[DFT (r2SCAN)] YHfAs2 (R-3m): elastic constant C11 = 191 GPa, elastic constant C12 = 52.4 GPa, elastic constant C13 = 74.3 GPa, elastic constant C33 = 171 GPa, elastic constant C44 = 89.8 GPa, elastic constant C14 = 30.3 GPa
[DFT (r2SCAN)] Pu5S6 (C2/m): Pu–S nearest-neighbor distance = 2.77 Å
[DFT (r2SCAN)] K4Er3InO8 (R-3m): energy spacing of the two uppermost valence bands = 0.00 eV
[DFT (r2SCAN)] Sr2MnN3 (Cmce, orthorhombic): elastic constant C11 = 196 GPa, elastic constant C12 = 34.3 GPa, elastic constant C13 = 62.4 GPa, elastic constant C22 = 163 GPa, elastic constant C23 = 58.8 GPa, elastic constant C33 = 211 GPa
[r2SCAN+rVV10] C6H3N3O2S (P2_1/c, monoclinic): C 2p orbital occupancy per atom = 2.7, C 2p-band center vs. VBM (occupied states) = -4.59 eV, H 1s orbital occupancy per atom = 0.7, H 1s-band center vs. VBM (occupied states) = -5.25 eV, O 2p orbital occupancy per atom = 4.4, O 2p-band center vs. VBM (occupied states) = -3.00 eV
[r2SCAN+rVV10] AgSb4Se7 (P-3m1, trigonal): elastic constant C11 = 83.9 GPa, elastic constant C12 = 33.9 GPa, elastic constant C13 = 23.4 GPa, elastic constant C33 = 42.7 GPa, elastic constant C44 = 14.0 GPa, elastic constant C14 = 4.4 GPa
[DFT (r2SCAN)] TiVMnFe (F-43m): absorption cross section per unit volume of a small sphere in water from 400 to 700 nm = 14 μm²/μm³, absorption cross section per unit volume of a small sphere in water from 700 to 1350 nm = 5.6 μm²/μm³
[hybrid DFT (HSE06)] Gd4Si3S12 (P2_1/c, monoclinic): calculated bandgap energy = 3.2 eV
[r2SCAN+rVV10] LiIn2AsSe2 (I-4m2): unsigned quadrupole coupling constant (QCC) of In = 60.3 MHz, highest zero-field quadrupole resonance frequency of the In nuclei = 9.32 MHz, main component V_zz of the EFG tensor at As = 1.03 ×10²¹ V/m², η_Q(As) = 0.00, unsigned quadrupole coupling constant (QCC) of As = 7.76 MHz, highest zero-field quadrupole resonance frequency of the As nuclei = 3.88 MHz
[DFT (r2SCAN)] Mo2FePt (P4/mmm, tetragonal): spectral reflectance R(λ) at 450 nm = 64 %, spectral reflectance R(λ) at 550 nm = 62 %, spectral reflectance R(λ) at 633 nm = 65 %, spectral reflectance R(λ) at 650 nm = 65 %
[r2SCAN+rVV10 shifted to the HSE06 gap] RbCaRuCl6 (P312, trigonal): long-wavelength refractive index = 1.73, electronic dielectric constant = 2.99, refractive index n (λ = 589 nm) = 1.78, Δn(λ → ∞) = 0.028, birefringence Δn at 589 nm = 0.062, absorption threshold for vertical transitions at α = 1 μm⁻¹ = 2.27 eV
[r2SCAN+rVV10] SrCa3Br8 (R-3m): main component V_zz of the EFG tensor at Sr = 2.87 ×10²¹ V/m², η_Q(Sr) = 0.00, unsigned quadrupole coupling constant (QCC) of Sr = 21.1 MHz, highest zero-field quadrupole resonance frequency of the Sr nuclei = 3.52 MHz, main component V_zz of the EFG tensor at Ca = 1.05 ×10²¹ V/m², η_Q(Ca) = 0.27
[r2SCAN+U] Ra2MnF6 (P-3m1, trigonal): m_h* (ab plane) = 11 m_e
[DFT (r2SCAN)] Cs2Na3TlO4 (P21/c): average atomic basin volume of cesium from Bader analysis = 34.2 Å³, average atomic basin volume of sodium from Bader analysis = 8.6 Å³, average atomic basin volume of thallium from Bader analysis = 20.5 Å³, average atomic basin volume of oxygen from Bader analysis = 19.2 Å³
[r2SCAN shifted to the HSE06 gap] Zn2GaAsO6 (C2/c, monoclinic): real part of the refractive index for E ∥ a at 589 nm = 1.92, real part of the refractive index for E ∥ b at 589 nm = 1.95, refractive index along c* at a wavelength of 589 nm = 1.95
[DFT (r2SCAN)] ZrRhCu2 (I4/mmm, tetragonal): N(E_F) = 0.33 per eV per atom